DFT results

Y2Mo3O12 (Pba2)
functional: r2SCAN with HSE06 band edges
p-type doping limit above the VBM: 1.80 eV

(100) cubic Ca₃Ni₄In₄ surface (I4̄3m), terminated by 2 In over 2 Ni
functional: DFT (r2SCAN)
mean in-plane tensile surface stress: 0.5 N/m

hexagonal Nb₃VS₆ (P6₃22), dilute limit of Si doping
functional: DFT (r2SCAN)
remark: it replaces V
ΔH_sol at saturation: 1.11 eV
relaxation volume ΔV_rel: 2.5 Å³ per solute atom

ZnC2O4 (P21/c), (010) surface, ending in 2 O over C
functional: DFT (r2SCAN)
calculated electronic band gap of the surface: 3.73 eV

InAl2Sb3 (Cc), Sb on Al's site, site 4a at 0.0 0.42 1.0
functional: r2SCAN+rVV10 with HSE06 band edges
number of unpaired electrons (q = +2): 0.00
number of unpaired electrons (q = +1): 1
number of unpaired electrons (q = 0): 0.00
number of unpaired electrons (q = -1): 1
number of unpaired electrons (q = -2): 0.00

(111) cubic CaNi₃O₄ surface (Pm3̄n), terminated by a half layer of Ca over Ni₃O₄
functional: r2SCAN+U
γ_surf: 1.74 J/m²

Sr3P4 (Fdd2), (010) surface, ending in SrP over SrP2
functional: r2SCAN+rVV10
energy of filled surface states above the top of the valence band: 0.12 eV
mean in-plane tensile surface stress: 0.9 N/m

half-Heusler TaPtGa, C_{Ga}
functional: r2SCAN with HSE06 band edges
remark: further charges may be stable
ε(1+/2-) − Ev: 1.04 eV
Ec − ε(1+/2-): 0.59 eV
ε(2-/3-) − Ev: 1.09 eV
Ec − ε(2-/3-): 0.54 eV

(101) tetragonal Pt₈In₂As surface (P4/mmm), terminated by Pt over Pt
functional: DFT (r2SCAN)
vacuum work function: 5.06 eV

zinc-blende indium monophosphide, Crᵢ, growth conditions giving the lowest defect formation energy
functional: r2SCAN+rVV10 with HSE06 band edges
remark: further charges may be stable
formation energy ΔEf with the Fermi level at the center of the bandgap: 1.57 eV

tetragonal Sr₂RhO₄ (distrontium rhodate) (I4₁/acd), dilute limit of La doping
functional: DFT (r2SCAN)
remark: it replaces Sr
ΔH_sol at saturation: -0.16 eV
relaxation volume ΔV_rel: 1.3 Å³ per solute atom

monoclinic Sr₃WO₆ (tristrontium tungstate) (C2/m), (111) surface plane, terminated by O over O and O, from the bulk band edges
functional: DFT (r2SCAN)
ionization potential (IP): 5.68 eV

YPd2Ga3 (P6/mmm), (10-11) surface, ending in half a plane of Ga over Pd
functional: DFT (r2SCAN)
displacement of surface gallium atoms away from the middle of the slab: -0.06 Å

rhombohedral tetraaluminium tricarbide, C_{Al}, 6c site (0, 0, 0.13)
functional: DD-RSH-CAM
ε(1+/0) − Ev: 2.04 eV
Ec − ε(1+/0): 0.27 eV

monoclinic Ba₆Ag₃Au (P2₁/m), Ag_Au–Au_Ag double antisite, charge: 0
functional: DFT (r2SCAN)
energy required to interchange two atoms on nearby lattice sites: -0.07 eV

bixbyite scandium sesquioxide, Cl_{O}, growth conditions giving the lowest defect formation energy
functional: r2SCAN with HSE06 band edges
formation energy ΔEf with the Fermi level at the center of the bandgap: 0.43 eV

hexagonal LaF₃ (lanthanum(III) fluoride) (P6₃/mmc), (101̄0) surface plane, terminated by a half layer of F over LaF₂, from the bulk band edges
functional: DFT (r2SCAN)
electron affinity χ: 1.82 eV

(111̄) monoclinic VPS₄ surface (C2/m), terminated by S over S, P and V
functional: r2SCAN+rVV10
local magnetic moment of the topmost V atoms: 1.64 μB

tetragonal Pd₄S (tetrapalladium sulfide) (P4̄2₁c), (100) surface plane, terminated by a half layer of S over Pd
functional: DFT (r2SCAN)
vacuum work function: 5.11 eV

beta-gallium sesquioxide (C2/m), (Hᵢ + C_{O}) complex
functional: DFT (r2SCAN)
remark: the host may rearrange around C_O(+2)
Eb (positive if bound) for C_{O}²⁺ + Hᵢ¹⁺ ⇌ (C_{O}–Hᵢ)³⁺: 0.09 eV

(101̄1) rhombohedral BaAg₆F₁₂ surface (R3̄m), terminated by a half layer of BaF₂ over F, from the bulk band edges
functional: hybrid DFT (HSE06)
electron affinity χ: 5.93 eV

(010) monoclinic Ba₃Al₂S₆ surface (C2/c), terminated by Ba over 2 S, from the bulk band edges
functional: hybrid DFT (HSE06)
ionization potential (IP): 4.37 eV

(112̄0) rhombohedral Ba₃CaPdO₆ surface (R3̄c), terminated by 2 Ba over 2 O
functional: DFT (r2SCAN)
γ_surf: 0.85 J/m²

(111) L21 Pd₂MnIn surface, terminated by Mn over Pd
functional: DFT (r2SCAN)
vacuum work function: 3.67 eV